Calculated properties

| formula | space group | system | functional | remark | result |
|---|---|---|---|---|---|
| Mg2ZnO3 | P-3m1 | - | PBEsol | - | lattice constant a 2.999 Å; lattice constant c 7.310 Å; density 4.725 g/cm³; mean distance to the nearest neighbour 2.109 Å; shortest distance between two atoms 2.100 Å |
| K2NaN9 | C2/m | - | PBEsol | - | density 1.743 g/cm³; mean distance to the nearest neighbour 1.567 Å; lattice constant a 6.901 Å; lattice constant b 11.96 Å; lattice constant c 5.736 Å; β of the conventional cell 113.9 ° |
| Cu3MgCd2P4 | P-42m | - | SevenNet-0 (machine-learned potential) | - | formation energy -0.06 eV per atom |
| Hf4S4TeSe3 | - | atomically thin sheet | RPBE | doubtful | ionization energy 5.38 eV |